Simulation summary

Compound  Space group  System  Theory  Remark  Result
sapphire (Al$_{2}$O$_{3}$)  -  defect pair of substitutional yttrium on the aluminum site and substitutional zirconium on the aluminum site, charge -1, spin 1, about C1 symmetry, nucleus: Zr with 6 O at 2.09 to 2.22 Å, part of the defect and with the most spin  DD-PBE0 on HSE06 geometries  not checked against measurements; the sign means little, as η is near 1  ⁹¹Zr nuclear quadrupole coupling constant (NQCC) -26.8 MHz
baddeleyite (ZrO$_{2}$)  -  defect pair of substitutional aluminum on the zirconium site and substitutional chlorine on the oxygen site, charge -1, spin 1/2, on the O site with 3 Zr at a mean 2.09 Å, about C1 symmetry, nucleus: Zr with 6 O at 2.11 to 2.29 Å and 1 Cl at 2.52 Å, with the most spin  HSE06  not checked against measurements  ⁹¹Zr nuclear quadrupole coupling constant (NQCC) -22.0 MHz; η$_{Q}$ 0.26
m-HfO$_{2}$  -  defect pair of substitutional tantalum on the hafnium site and substitutional zirconium on the hafnium site, charge 0, spin 1/2, about C1 symmetry, nucleus: Zr with 7 O at 2.04 to 2.28 Å, part of the defect, 3.4 Å from the atom with the most spin  PBEsol on HSE06 geometries  not checked against measurements  ⁹¹Zr nuclear quadrupole coupling constant (NQCC) -19.1 MHz
HfZrO$_{4}$  Pc  defect pair of substitutional aluminum on the zirconium site and substitutional gallium on the hafnium site, polar orthorhombic phase, Hf and Zr in alternate (001) planes, charge -1, spin 1/2, about C1 symmetry, nucleus: Zr with 7 O at 2.01 to 2.42 Å, 2.42 Å from the atom with the most spin  r2SCAN on HSE06 geometries  this charge is never the stable one  ⁹¹Zr nuclear quadrupole coupling constant (NQCC) -35.2 MHz; spin density integrated over the atom's Voronoi cell -0.010 electrons